Calculated properties

- ordered Sc0.5In0.25Al0.25N (#166), uniaxial [0001] strain of +2%: PET-OMat-S (machine-learned potential) strain energy per atom 5.198 meV/atom, uniaxial stress (tension positive) 7.425 GPa
- ordered In0.5Ga0.5P0.75As0.25 (#160), -1.5% (0001) biaxial strain: RPBE strain energy per atom 4.634 meV/atom, mean biaxial stress (tension positive) -1.970 GPa
- ordered Ge0.25Si0.75 (#10), -0.8% (100) biaxial strain: SevenNet-0 (machine-learned potential) strain energy per atom 1.338 meV/atom, mean biaxial stress (tension positive) -1.275 GPa
- FeB (#62), -2% (010) biaxial strain: PBEsol (remark: doubtful) strain energy per atom 6.484 meV/atom
- CsCl-type AlIr, uniaxial [111] strain of -2%: LDA strain energy per atom 6.456 meV/atom, uniaxial stress (tension positive) -7.987 GPa
- CdHgSe2 (R3m), -1% biaxial strain in the (0001) plane: Stillinger-Weber (force field) strain energy per atom 1.768 meV/atom, mean biaxial stress (tension positive) -1.029 GPa
- ZrWS4, two-dimensional structure, uniaxial strain of +0.5% in the sheet plane, transverse to the shortest primitive vector: PET-OMAD-S (machine-learned potential) strain energy per atom 0.202 meV/atom, σ2D (uniaxial, tensile positive) 0.401 N/m
- Hf3Ti2N5 (R-3m), -2.25% biaxial strain in the (0001) plane, other dimensions held: PET-OMAD-S (machine-learned potential) strain energy per atom 20.44 meV/atom, mean biaxial stress (tension positive) -14.50 GPa
- VOCl, two-dimensional structure, strained +2.4% along both in-plane axes: SevenNet-l3i5 (machine-learned potential) strain energy per atom 9.635 meV/atom, mean normal membrane stress (tension positive) 2.880 N/m
- LiScSTe (Pmm2), -3% biaxial strain in the (001) plane: revTPSS strain energy per atom 17.25 meV/atom, mean biaxial stress (tension positive) -4.013 GPa
- Ru3CoNb2Ti2 (#69), biaxially strained by -2.25% in the (100) plane, cell otherwise fixed: PET-OMat-S (machine-learned potential) strain energy per atom 21.74 meV/atom, mean biaxial stress (tension positive) -10.70 GPa
- CeBaNCl3 (#46), biaxially strained by +3.6% in the (001) plane, cell otherwise fixed: PBE strain energy per atom 6.321 meV/atom, mean biaxial stress (tension positive) 1.006 GPa
- ordered Zr0.5Ti0.5S2 (#164), +3% (0001) biaxial strain: PBE+D3(BJ) strain energy per atom 16.15 meV/atom, mean biaxial stress (tension positive) 4.461 GPa
- Fe5CoB6 (Amm2), +1.2% biaxial strain in the (100) plane: PET-OMat-S (machine-learned potential) strain energy per atom 2.624 meV/atom, mean biaxial stress (tension positive) 4.429 GPa
- Ga2Cd3O6 (#160), uniaxial [11-20] strain of +3%: PBEsol strain energy per atom 0.833 meV/atom, uniaxial stress (tension positive) 0.790 GPa
- YKS2 (#166), uniaxial [11-20] strain of +1%: PET-OMat-S (machine-learned potential) strain energy per atom 0.627 meV/atom, uniaxial stress (tension positive) 0.761 GPa